{"formula": "Ta17AgLi18O36", "sg": "Amm2, no. 38", "xc": "DFT-r2SCAN", "formation energy [eV per atom]": -2.51}
{"formula": "Ba2LiNa6", "sg": "C2/m, no. 12", "xc": "r2SCAN+rVV10", "formation energy [eV per atom]": 0.01}
{"formula": "In16Bi4OTe12", "sg": "Pm, no. 6", "case": "spin polarization neglected", "xc": "r2SCAN+rVV10", "formation energy [eV per atom]": -0.32}
{"formula": "ordered Hf2.5Zr0.5C2", "sg": "C2/m, no. 12", "xc": "DFT-r2SCAN", "formation energy [eV per atom]": -0.85}